Simulation summary

Hf(NEt2)4 adsorbed on amorphous SiO2 with 4.1 OH per nm², coverage 0.34 per nm², reacted: HfC16H41N4 (with H from the surface, on O); r2SCAN+rVV10 (remark: this method missed its lab check; one small patch, and a learned potential made the glass; the surface is metastable, as it has a lower form; other products may be lower); adsorption energy of the reacted state relative to the gas-phase molecule (negative if exothermic): -2.39 eV
MnP-type NiSi [Pnma, orthorhombic], Sn(Ni) center; DFT-PBEsol (remark: not checked against measurements); algebraically smallest eigenvalue of P_ij, the elastic dipole tensor (positive if the crystal expands): 14.5 eV; intermediate eigenvalue of the elastic dipole tensor (positive for lattice expansion): 20.5 eV; P_1 (elastic dipole principal values ordered P_1 ≥ P_2 ≥ P_3, positive for dilatation of the crystal): 22.4 eV
clean TiN(100), C atom (bonded to 3 H and In; one of 3 alike) of intact adsorbed InMe3, coverage 0.86 × 10¹⁴ cm⁻²; r2SCAN ΔSCF on r2SCAN+rVV10 geometries (remark: not checked against measurements; the hole is probably overscreened in this small cell); C 1s binding energy shift with respect to C bound to 3 H and one In in gaseous trimethylindium after addition of the adsorbate-free substrate's work function: -2.08 eV; final-state (screening) part of the C 1s shift (relative to C bonded to 3 H and In in gaseous InMe3, after adding the adsorbate-free surface's work function): -1.99 eV
InGaZnO4 in the amorphous phase, O atom (neighbours Ga at 1.85 Å (which has 4 O), In at 2.12 Å (5 O), In at 2.15 Å (5 O); 3.6 Å from the defect) at an O vacancy (charge 0; the missing O was bonded to 3 In and 1 Ga; nearest metals Ga at 1.4 Å, In at 1.9 Å, In at 2.2 Å, In at 2.6 Å and Ga at 3.4 Å); DFT (r2SCAN) (remark: not checked against measurements; a learned potential made the glass; with the core hole its sign may differ); initial-state contribution to the O 1s binding energy shift from the average over O atoms in the defect-free film: -0.07 eV; defect-induced initial-state shift in the O 1s binding energy of the same atom: -0.53 eV
amorphous oxide of In and Ga in the atomic ratio 2:1, O atom (bonded to 4 In and 1 Ga at 1.93 to 2.56 Å), pristine, quenched model 2; r2SCAN with semicore states (remark: such values missed their lab check; a learned potential made the glass; the sign means little, as η is near 1); electric quadrupole coupling constant C_Q of the O-17 nucleus: -0.71 MHz
first transition state in the aqueous cleavage of the B-O bond of B(OH)2-OSi(OH)3 (a cluster model of borosilicate glass) by acid hydrolysis with H3O⁺, 3 further explicit waters, etchant at 1 mol/L, associative path; at this point: B-O forms; B3LYP-D4/C-PCM; B-O bond distance (bond to the leaving group): 1.392 Å; imaginary frequency magnitude: 230 cm^-1; internuclear distance of the nascent B–O bond: 2.009 Å; ∠(incoming group···central atom–leaving group): 97 deg
intermediate 2 of the SiH2(OH)-SnH3 + HF2⁻ reaction in water (Si–Sn scission, cluster model of SiGeSn), 3 further explicit waters, etchant at 1 mol/L, direct path with no adduct; at this point: with the bond broken and a new group on the center; ωB97M-V/SMD//B3LYP-D4; IAO net charge q(Si) of the central atom: 1.45 e; leaving-tin IAO charge: -0.19 e
surface step CH2CHCH* + O* → CH2CHC* + OH* on the (111) face of iridium; rev-vdW-DF2 (remark: this method missed its lab check); E_TS − E_IS, with the reactants adsorbed separately as the initial state: 1.31 eV